DFT results

## unpassivated silicon (100) in the p(2×2) tilted-dimer structure, Si atom (bonded to F and 3 C) of intact adsorbed SiMe3F, surface concentration Γ = 0.85 nm⁻²
r2SCAN ΔSCF on r2SCAN+rVV10 geometries results
remark: not checked against measurements; at best metastable, as a reacted form is lower; less sure, as electrons probably drifted into a level that the hole pulls down
core-level Si 2p3/2 binding-energy shift (relative to Si bonded to F and 3 C in gaseous SiMe3F): 0.28 eV
final-state (screening) part of the Si 2p3/2 shift (relative to Si bonded to F and 3 C in gaseous SiMe3F): -1.54 eV

## α-cristobalite SiO2(101) with 4.9 single silanols per nm², Si atom (in C5H13OSi; bonded to O and 2 C, and to O of the surface) of the adsorbed product of the step O-SiMe2(NMe2)* + iPrOH → O-SiMe2(OiPr)* + HNMe2 (earlier: SiMe2(NMe2)2 binds at O-H and loses NMe2 as HNMe2), coverage 0.61 per nm²
HSE06 ΔSCF on r2SCAN+rVV10 geometries results
remark: not checked against measurements; the product may have lower forms
Si 2p3/2 XPS peak shift in binding energy, referenced to the Si site bonded to 2 N and 2 C in SiMe2(NMe2)2 gas: 1.63 eV

## bare (110)-oriented molybdenum surface, Si atom (in C2H6Si; bonded to 2 C, and to 3 Mo of the surface) of the adsorbed product of the step SiMe3* → SiMe2* + Me* (earlier: SiMe3(NMe2) dissociates at its bond to NMe2), surface concentration Γ = 0.89 nm⁻²
r2SCAN ΔSCF on r2SCAN+rVV10 geometries results
remark: not checked against measurements; the product may have lower forms
core-level Si 2p3/2 binding-energy shift (relative to Si bonded to N and 3 C in gaseous SiMe3(NMe2), after adding the adsorbate-free surface's work function): -2.00 eV
initial-state part of the Si 2p3/2 shift (relative to Si bonded to N and 3 C in gaseous SiMe3(NMe2), after adding the adsorbate-free surface's work function): 1.31 eV
final-state (screening) part of the Si 2p3/2 shift (relative to Si bonded to N and 3 C in gaseous SiMe3(NMe2), after adding the adsorbate-free surface's work function): -3.31 eV

## hydroxylated monoclinic HfO2(-111), with 2.3 terminal OH and 2.3 bridging OH per nm², Si atom (in C8H11O2Si; bonded to 2 O and C, and to 2 O of the surface) of the adsorbed product of the step O-H* + SiPh(OMe)3 → O-SiPh(OMe)2* + MeOH, coverage 0.76 per nm²
PBEsol ΔSCF on r2SCAN+rVV10 geometries results
remark: not checked against measurements; the product may have lower forms
core-level Si 2p3/2 binding-energy shift (relative to Si bonded to 3 O and C in gaseous SiPh(OMe)3): -0.46 eV

## AlN(0001) surface with 3/4 of the topmost Al atoms terminated by NH$_{2}$ and the remaining 1/4 by NH$_{3}$, Si atom (in Cl5Si2; bonded to 2 Cl and Si, and to N of the surface) of reacted Si2Cl6 (split into Cl5H2NSi2 (with NH2 from the slab, with no bond to the surface) and Cl (on Al)), surface concentration Γ = 1.00 nm⁻²
r2SCAN ΔSCF on r2SCAN+rVV10 geometries results
remark: not checked against measurements; the slab has an unscreened polarization field; other products may be lower
Si 2p3/2 binding energy shift relative to Si bonded to 3 Cl and Si in gas-phase Si$_{2}$Cl$_{6}$: -2.42 eV
Si 2p3/2 chemical shift in the initial-state approximation, referenced to silicon bonded to 3 Cl and one Si in the free Si$_{2}$Cl$_{6}$ molecule: -1.69 eV
core-hole screening contribution to the Si 2p3/2 binding energy shift with respect to Si bound to 3 Cl and another Si in gaseous Si$_{2}$Cl$_{6}$: -0.73 eV

## bare (111)-oriented rhodium surface, Si atom (in SiH; bonded to H, and to 3 Rh of the surface) of reacted SiH3 (split into SiH (on Rh) and 2 × H (on Rh)), surface concentration Γ = 1.01 nm⁻²
r2SCAN ΔSCF on r2SCAN+rVV10 geometries results
remark: not checked against measurements; other products may be lower
Si 2p3/2 binding energy shift relative to Si bonded to 4 H in gas-phase SiH$_{4}$, with the work function of the adsorbate-free surface added: -2.92 eV
initial-state component of the Si 2p3/2 XPS chemical shift with respect to Si coordinated by 4 H in gaseous SiH$_{4}$, after addition of the adsorbate-free substrate's work function: 1.14 eV
core-hole relaxation component of the silicon 2p3/2 binding energy shift relative to Si bonded to 4 H in an isolated SiH$_{4}$ molecule, vacuum-aligned by adding the work function of the adsorbate-free slab: -4.06 eV

## H-covered Ru(0001) (θ = 1 ML, fcc sites), Si atom (in C7H20NSi, which has no bond to the surface; bonded to 3 C and N) of reacted SiMe3(NEt2) (turned into C7H20NSi (with H from the slab, with no bond to the surface)), surface concentration Γ = 0.99 nm⁻²
r2SCAN ΔSCF on r2SCAN+rVV10 geometries results
remark: not checked against measurements; other products may be lower; the hole is probably overscreened in this small cell; a charge-transfer final state, so the main line may lie higher
core-level Si 2p3/2 binding-energy shift (relative to Si bonded to N and 3 C in gaseous SiMe3(NEt2), after adding the adsorbate-free surface's work function): 1.89 eV
final-state (screening) part of the Si 2p3/2 shift (relative to Si bonded to N and 3 C in gaseous SiMe3(NEt2), after adding the adsorbate-free surface's work function): -1.38 eV

## clean α-Al$_{2}$O$_{3}$(0001) surface, Si atom (bonded to O and 3 C) of intact adsorbed SiMe3(OMe), surface concentration Γ = 0.73 nm⁻²
HSE06 ΔSCF on r2SCAN+rVV10 geometries results
remark: not checked against measurements; at best metastable, as a reacted form is lower
core-level Si 2p3/2 binding-energy shift (relative to Si bonded to O and 3 C in gaseous SiMe3(OMe)): 0.48 eV

## bare (110)-oriented tungsten surface, Si atom (in C3H9Si; bonded to 3 C, and to 3 W of the surface) of reacted SiMe3Cl (split into C3H9Si (on W) and Cl (on W)), surface concentration Γ = 0.88 nm⁻²
RPBE ΔSCF on r2SCAN+rVV10 geometries results
remark: not checked against measurements; other products may be lower
BE(Si 2p3/2) + Φ(adsorbate-free surface) − BE(Si 2p3/2, Si bonded to 3 C and Cl in SiMe3Cl gas): -2.21 eV

## β-Si3N4(0001) with 6.0 NH2 and 6.0 NH per nm², Si atom (bonded to 2 F, and to N of the surface) of intact adsorbed SiF2, coverage 0.67 per nm²
PBEsol ΔSCF on r2SCAN+rVV10 geometries results
remark: not checked against measurements; at best metastable, as a reacted form is lower
Si 2p3/2 XPS peak shift in binding energy, referenced to Si with 2 bonded F neighbours in SiF$_{2}$ vapour: -4.83 eV

## Si-terminated bare CoSi$_{2}$(111) surface (outermost trilayer Si-Co-Si), Si atom (in C2H6ClSi; bonded to 2 C and Cl, and to Co of the surface) of reacted SiMe2Cl2 (split into C2H6ClSi (on Co) and Cl (on Co and Si)), surface concentration Γ = 0.91 nm⁻²
RPBE ΔSCF on r2SCAN+rVV10 geometries results
remark: not checked against measurements; other products may be lower
core-level Si 2p3/2 binding-energy shift (relative to Si bonded to 2 C and 2 Cl in gaseous SiMe2Cl2, after adding the adsorbate-free surface's work function): -2.86 eV

## bare RuAl(110), Si atom (in C2H6FSi; bonded to F and 2 C, and to Ru of the surface) of reacted SiMe3F (split into C2H6FSi (on Ru) and CH3 (on Ru)), coverage 1.00 per nm²
RPBE ΔSCF on r2SCAN+rVV10 geometries results
remark: not checked against measurements; other products may be lower
core-level Si 2p3/2 binding-energy shift (relative to Si bonded to F and 3 C in gaseous SiMe3F, after adding the adsorbate-free surface's work function): -2.08 eV